Simulation summary

SiBCN glass (H atomic fraction 8%, model stoichiometry Si28B24N54C8H10), reaction Si-C + NH3 → Si-NH2 + H-C of one molecule with one Si-C bond, single typical site: bond length 1.82 Å, Si under attack with 3 N and 1 C neighbors, departing C with 2 B and 2 Si neighbors and angles to the bond of 104°, 111° and 119° | PBE0-D3(BJ) on r²SCAN+rVV10 geometries (remark: the glass is a bond-switching model; this glass's gap and easiest reactions may be those of defects) | theoretical E_LUMO − E_HOMO at Γ for the starting cell without the molecule: 4.09 eV | theoretical supercell band gap at Γ with the unreacted molecule nearby: 4.13 eV | theoretical supercell bandgap at the Γ point in the transition state: 4.07 eV | theoretical Γ-point electronic gap of the cell in the reaction's final state: 4.14 eV
borophosphosilicate glass with a 3:2:14 molar ratio of boron to phosphorus to silicon (model composition Si28B6P4O75), reaction Si-O + HF → Si-F + H-O of one molecule with one Si-O bond, attack on the Si of an SiO4 unit at one 1.6 Å bond chosen for a low saddle point, leaving O shared by 2 Si with a bridging angle of 138° | PBE0-D3(BJ) on r²SCAN+rVV10 geometries (remark: the glass is a bond-switching model; the highest of 2 saddles) | theoretical supercell bandgap at the Γ point in the transition state: 7.68 eV
amorphous ZrO2, reaction Zr-O + H2 → Zr-H + H-O of one molecule with one Zr-O bond, at one 2.12 Å bond picked as typical, with the attacked Zr bonded to 7 O, and the leaving O to 3 Zr at angles of 107° and 108° to the bond | PBE0-D3(BJ) on r²SCAN+rVV10 geometries (remark: a learned potential made the glass) | theoretical E_LUMO − E_HOMO at Γ for the starting cell without the molecule: 5.95 eV | theoretical supercell band gap at Γ with the unreacted molecule nearby: 5.92 eV
amorphous In2O3, reaction In-O + H2O → In-OH + H-O of one molecule with one In-O bond, at one 2.07 Å bond picked for a low transition state and for a low product, with the attacked In bonded to 5 O, and the leaving O to 3 In at angles of 90° and 143° to the bond | PBE0-D3(BJ) on r²SCAN+rVV10 geometries (remark: a learned potential made the glass; the attacked bond doesn't fully break; a higher saddle may lie on the way) | theoretical supercell bandgap at the Γ point in the transition state: 2.78 eV
amorphous carbon-doped silicon oxide (SiCOH) with a methyl/Si molar ratio of unity (represented by Si22C22O33H66), reaction Si-O + H2 → Si-H + H-O of one molecule with one Si-O bond, one bond chosen as representative, 1.63 Å long, coordination 3 O + 1 C at the attacked Si and 2 Si at the leaving O, angle at that O 148° | PBE0-D3(BJ) on r²SCAN+rVV10 geometries (remark: the glass is a bond-switching model) | theoretical E_LUMO − E_HOMO at Γ for the starting cell without the molecule: 7.66 eV | theoretical supercell band gap at Γ with the unreacted molecule nearby: 7.73 eV | theoretical supercell bandgap at the Γ point in the transition state: 6.90 eV | theoretical Γ-point electronic gap of the cell in the reaction's final state: 7.60 eV
glassy GeO2, reaction Ge-O + H2 → Ge-H + H-O of one molecule with one Ge-O bond, one representative site, d(Ge–O) = 1.75 Å, ∠Ge–O–Ge = 132°, attacked Ge bound to 4 O, leaving O to 2 Ge | PBE0-D3(BJ) on r²SCAN+rVV10 geometries (remark: a learned potential made the glass; reducing the cations instead may be far more favourable) | theoretical supercell bandgap at the Γ point in the transition state: 5.16 eV | theoretical Γ-point electronic gap of the cell in the reaction's final state: 5.48 eV
glassy AlN, reaction Al-N + HBr → Al-Br + H-N of one molecule with one Al-N bond, one bond chosen as representative, 1.87 Å long, coordination 4 N at the attacked Al and 3 Al at the leaving N, angles to the bond at that N 110° and 114° | r²SCAN+rVV10 (remark: a learned potential made the glass) | theoretical E_LUMO − E_HOMO at Γ for the starting cell without the molecule: 2.92 eV
glassy MgSiO3, reaction Si-O + H2O → Si-OH + H-O of one molecule with one Si-O bond, single typical site, bond length 1.62 Å, target Si coordination: 4 O, leaving O coordination: 1 Si and 2 Mg, angles to the bond at O: 98°, 130° | PBE0-D3(BJ) on r²SCAN+rVV10 geometries (remark: a learned potential made the glass) | theoretical E_LUMO − E_HOMO at Γ for the starting cell without the molecule: 6.43 eV | theoretical supercell band gap at Γ with the unreacted molecule nearby: 6.57 eV
SiO2 (amorphous, ordinary density, from bond switching), reaction Si-O + H2O → Si-OH + H-O of one molecule with one Si-O bond, one representative site, d(Si–O) = 1.61 Å, ∠Si–O–Si = 166°, attacked Si bound to 4 O, leaving O to 2 Si | PBE0-D3(BJ) on r²SCAN+rVV10 geometries (remark: the glass is a bond-switching model) | theoretical E_LUMO − E_HOMO at Γ for the starting cell without the molecule: 8.31 eV | theoretical supercell band gap at Γ with the unreacted molecule nearby: 7.66 eV
a-SiC:H with 42 at.% H (modeled as Si40C44H60), reaction Si-CH3 + H2O → Si-OH + CH4 of one molecule with one Si-CH3 bond, at one 1.89 Å bond picked for a low product, with the attacked Si bonded to 3 C and 1 Si, and the leaving C to 3 H and 1 Si at angles of 107°, 107° and 119° to the bond | PBE0-D3(BJ) on r²SCAN+rVV10 geometries (remark: the glass is a bond-switching model) | theoretical E_LUMO − E_HOMO at Γ for the starting cell without the molecule: 4.67 eV | theoretical supercell band gap at Γ with the unreacted molecule nearby: 4.68 eV | theoretical supercell bandgap at the Γ point in the transition state: 4.58 eV | theoretical Γ-point electronic gap of the cell in the reaction's final state: 4.65 eV
glassy ZrSiO4, reaction Si-O + H2O → Si-OH + H-O of one molecule with one Si-O bond, single typical site, bond length 1.64 Å, target Si coordination: 4 O, leaving O coordination: 1 Si and 2 Zr, angles to the bond at O: 113°, 132° | PBE0-D3(BJ) on r²SCAN+rVV10 geometries (remark: a learned potential made the glass; the highest of 3 saddles; the H passes by way of another atom; a higher saddle may lie on the way) | theoretical supercell bandgap at the Γ point in the transition state: 6.31 eV
organosilicate glass (SiCOH) with CH2 as a quarter of its bridges (modelled as Si32C16O48H32), reaction Si-C + NH3 → Si-NH2 + H-C of one molecule with one Si-C bond, at one 1.86 Å bond picked for a low transition state, with the attacked Si bonded to 2 O and 2 C, and the leaving C to 2 H and 2 Si at angles of 105°, 106° and 126° to the bond | PBE0-D3(BJ) on r²SCAN+rVV10 geometries (remark: the glass is a bond-switching model) | theoretical E_LUMO − E_HOMO at Γ for the starting cell without the molecule: 7.17 eV | theoretical supercell band gap at Γ with the unreacted molecule nearby: 6.89 eV | theoretical supercell bandgap at the Γ point in the transition state: 4.83 eV | theoretical Γ-point electronic gap of the cell in the reaction's final state: 6.96 eV